Simulation summary

According to PET-OMat-S (machine-learned potential), NbRu₂Ti₂V₂Zr in P-4m2, tetragonal has a bulk modulus K of 146 GPa.
At the HSE03 level, LaPdSr₃ in I4mm, tetragonal shows a bulk modulus K of 17 GPa.
At the DFT-r2SCAN level, Co₂Si₂Zr in I4/mmm, tetragonal shows a bulk modulus K of 200 GPa.
At the PET-OMat-S (machine-learned potential) level, CuFeP₂Sr₂ in P-6m2, hexagonal (remark: not the ground state) shows a bulk modulus K of 67 GPa.
According to PET-OMAD-S (machine-learned potential), BeLi₂Si in F-43m, cubic has a bulk modulus K of 65 GPa.
At the DFT-PBEsol level, BaSbAsO6 in P312 shows a bulk modulus K of 104 GPa.
According to PET-MAD-S 1.6 (machine-learned potential), Al₃As₇Ga₂In₂ in R3m, rhombohedral has a bulk modulus K of 62 GPa.
At the SevenNet-l3i5 (machine-learned potential) level, InMnNi₆ in P4/mmm, tetragonal shows a bulk modulus K of 154 GPa.
According to MACE-MPA-0 (machine-learned potential), CdCeNi in P-62m, hexagonal has a bulk modulus K of 71 GPa.
According to DFT-PBEsol, Sc2Co9Ga in P4/mmm has a bulk modulus K of 181 GPa.
At the GFN1-xTB (tight binding) level, Ga₅InP₆ in Pmm2, orthorhombic shows a bulk modulus K of 71 GPa.
At the DFT-r2SCAN level, Cl₆TiZn in Fm-3m, cubic shows a bulk modulus K of 46 GPa.